Task: estimate the r2SCAN+rVV10 result for the etch step (*Ge)2GeBr2 → the surface without it + GeBr2(g) (GeBr2 leaving; once the site has reacted with 1 HBr) on Ge(111), with one Br on each top Ge atom (1.25 nm² cell) (remark: this method missed its lab check on barriers; includes the relief of any strain from the step before; includes the strain of a crowded layer).
Answer: activation barrier 0.33 eV, reverse barrier (from the adsorbed products) 0.42 eV and overall barrier (largest rise from any state to a later one, desorption included) 0.49 eV

Task: estimate the rev-vdW-DF2//r2SCAN+rVV10 result for the ligand transfer O* + TiF4 → O-TiF3* + F*, which hands F to a top Al atom (originally bonded to 3 O) on bare a-Al2O3 (1.11 nm² cell) (remark: not checked against measurements; a higher saddle may lie on the way; one patch of a glass that a learned potential made).
Answer: activation barrier (from the adsorbed state) 0.51 eV and transition-state energy (relative to the separated reactants) -1.83 eV